DFT results

| compound | system | method | remark | result |
|---|---|---|---|---|
| an O vacancy with 2 N in place of 2 O beside it near the interface of orthorhombic Hf0.5Zr0.5O2(100) on amorphous SiO2 | 0.3 Å into the orthorhombic Hf0.5Zr0.5O2 from interface 1 | HSE06 | one site in one model; this method missed its lab check | isotropic N-14 hyperfine coupling of the atom with the most spin (charge state +4) 49.9 MHz |
| 2H-AlN | chromium at the aluminum position, neutral defect with 3 unpaired electrons | HSE06 | from a small supercell, whose images affect the defect strongly; the force constants are rough | stretching force constant between Cr and N (the 2 nearest N) 9.3 eV/Å²; stretching force constant between Cr and N (the 3rd nearest N) 8.7 eV/Å²; stretching force constant between Cr and N (the 4th nearest N) 6.1 eV/Å² |